Computed values

PBEsol run on Pbcn-phase Hf0.5Zr0.5O2 supercell with substitutional doping of 3.12 Y per 100 cations and 1.56 F per 100 anions, stress-free, one quasi-random Zr16Hf15YO63F cell (remark: not checked against measurements) finished: shortest edge of the pseudocubic cell = 4.962 Å, middle edge of the pseudocubic cell = 5.206 Å, longest edge of the pseudocubic cell = 5.690 Å
LAK on r2SCAN geometries run on amorphous In-Ga oxide (In:Ga = 3:1), O atom (bonded to 3 In; 3.89 Å from the defect) at interstitial H (charge -1; as H on metal; nearest metals In at 1.8 Å, In at 1.9 Å, In at 2.9 Å, In at 3.2 Å and In at 3.3 Å) (remark: such values missed their lab check; a learned potential made the glass; usually not the lowest form at this charge) finished: quadrupole coupling C_Q of ¹⁷O = 4.36 MHz
PBEsol ΔSCF on r2SCAN+rVV10 geometries run on α-Al2O3(1-102) after hydroxylation, with 4.1 OH/nm² in terminal and 4.1 OH/nm² in bridging positions, S atom (in SH; bonded to H, and to Al of the surface; accepting an H bond from O) of reacted H2S (split into SH (on Al) and H (on O)), coverage 0.82 per nm² (remark: not checked against measurements; other products may be lower) finished: core-level S 2p3/2 binding-energy shift (relative to S bonded to 2 H in gaseous H2S) = -3.49 eV
LAK on r2SCAN geometries run on amorphous In-Ga-Zn oxide (In:Ga:Zn = 5:1:3), O atom (bonded to 1 In, 1 Ga and 1 Zn; 2.81 Å from the defect) at an O vacancy holding one H (charge +1; as H on metal; the missing O was bonded to 2 In and 2 Zn; nearest metals Zn at 1.9 Å, Zn at 2.0 Å, In at 2.2 Å, In at 2.4 Å and Ga at 3.3 Å) (remark: such values missed their lab check; a learned potential made the glass) finished: quadrupole coupling C_Q of ¹⁷O = 4.21 MHz
LAK on r2SCAN geometries run on amorphous 1:2:1 indium-gallium-zinc oxide, Ga atom (bonded to 4 O at 1.82 to 1.92 Å) (the lower in coupling of 2 such), defect-free, quenched sample 6 (remark: such values missed their lab check; a learned potential made the glass; the sign means little, as η is near 1) finished: quadrupole coupling C_Q of ⁷¹Ga = 11.6 MHz
HSE06 run on AlN, Ir at the Al position (Ir_Al), charge -2, spin 1, about C3v symmetry, nucleus: Al with 4 N at 1.83 to 1.93 Å, 3.09 Å from the atom with the most spin, mean of 6 alike (remark: the isotropic part lacks core polarization) finished: isotropic ²⁷Al hyperfine coupling a = -2.64 MHz, axial ²⁷Al hyperfine coupling b (A∥ = a + 2b) = 0.66 MHz
PBE0-D3(BJ) on r2SCAN+rVV10 geometries run on Zn2SiO4 glass, reaction Si-O + HCl → Si-Cl + H-O of one molecule with one Si-O bond, at one 1.65 Å bond picked as typical, with the attacked Si bonded to 4 O, and the leaving O to 1 Si and 2 Zn at angles of 117° and 134° to the bond (remark: a learned potential made the glass) finished: calculated gap of the cell at Γ (before the molecule comes) = 4.84 eV
RPBE//r2SCAN+rVV10 run on 4H-SiC(000-1), with one H on each top C atom, after adsorbing 12.2 O per nm², 0.98 nm² cell (remark: a rebuilt layer, which a real surface needn't reach; on the hexagonally stacked one of this polytype's two terraces; r2SCAN+rVV10 missed its lab check on level shifts) finished: shift of the vacuum level from the unmodified surface (against the potential deep in the slab) = 0.23 eV
rev-vdW-DF2 run on TaCl5 adsorbed on aluminum-terminated Al3Ta(110) after deposition of 17.2 at./nm² of aluminum, 1.4 nm² cell (remark: this method missed its lab check on clean surfaces; an adsorbed state may be short-lived) finished: adsorption energy (negative if bound) = -1.04 eV, change in adsorption energy from the clean surface (positive if weaker) = 1.26 eV
HSE06 run on alpha-quartz SiO2, As–Sn defect pair (As_Si–Sn_Si), in its lowest form at each charge (remark: not checked against measurements) finished: relaxation volume (charge +1, Fermi level at the valence band top) = 3.9 Å³, relaxation volume (charge +1, Fermi level at the conduction band bottom) = 20.7 Å³, slope of the formation energy with tensile biaxial strain in the (001) plane (charge +1, Fermi level at the valence band top) = -10 meV/%, slope of the formation energy with tensile strain under uniaxial stress along [100] (charge +1, Fermi level at the valence band top, minimum over orientations) = -31 meV/%, slope of the formation energy with tensile strain under uniaxial stress along [100] (charge +1, Fermi level at the valence band top, maximum over orientations) = 36 meV/%
r2SCAN+rVV10 run on PH3 adsorbed on bare Ru(10-10), coverage 1.09 per nm², reacted: split into PH (on Ru) and 2 × H (on Ru), 2 P-H bonds opened (remark: this method missed its lab check; other products may be lower) finished: reactive adsorption energy from the gas (negative if exothermic) = -4.07 eV
HSE06 run on GaN, In–Li defect pair (In_Ga–Li_Ga), charge -1, spin 1/2, about Cs symmetry, nucleus: In with 4 N at 2.08 to 2.13 Å, part of the defect, 5.05 Å from the atom with the most spin (remark: the isotropic part lacks core polarization) finished: principal ¹¹⁵In hyperfine value (smallest in size) = -3.78 MHz, principal ¹¹⁵In hyperfine value (middle in size) = -12.8 MHz, principal ¹¹⁵In hyperfine value (largest in size) = -13.0 MHz
r2SCAN+rVV10//rev-vdW-DF2 run on the reaction HF* → F* + H* on Al-terminated D023-ZrAl3(110) (remark: the same calculation in rev-vdW-DF2 missed its lab check) finished: activation barrier from the adsorbed reactant = 0.10 eV, energy of the transition state relative to the gas-phase reactant = -0.22 eV
HSE06 ΔSCF run on orthorhombic HfO2(100)/amorphous SiO2 stack, O atom (bonded to 1 H at 0.96 Å, 1 Si at 1.67 Å and 1 Hf at 2.30 Å; bonded to the added H; 0.9 Å into the amorphous SiO2 from the interface) at interstitial H (charge +1; 1.4 Å into the amorphous SiO2 from the interface) in a stack (remark: atoms' shifts narrowly missed their lab check; one small model of the interface) finished: core-level O 1s binding-energy shift (relative to the same atom without the defect) = 3.48 eV
r2SCAN+rVV10//rev-vdW-DF2 run on sublimation Ti2(C11H17)2F6(s) → Ti2(C11H17)2F6(g) (C11H17 has SMILES CCc1c(C)c(C)[c-](C)c1C), molecular crystal, space group P21/c, 8 formula units per primitive cell (remark: the same calculation in rev-vdW-DF2 missed its lab check on differences between like compounds) finished: static sublimation energy (no vibrations) = 165.6 kJ/mol, sublimation enthalpy at 298 K (estimated as the static energy minus 2RT) = 160.6 kJ/mol
LAK on r2SCAN geometries run on amorphous In-Ga oxide (In:Ga = 1:1), O atom (bonded to 3 In and 1 Ga; 3.16 Å from the defect) at an O vacancy (charge +2; the missing O was bonded to 2 In and 1 Ga; nearest metals In at 2.3 Å, In at 2.4 Å, Ga at 3.3 Å, In at 3.4 Å and In at 3.6 Å) (remark: such values missed their lab check; a learned potential made the glass) finished: quadrupole coupling C_Q of ¹⁷O = -1.22 MHz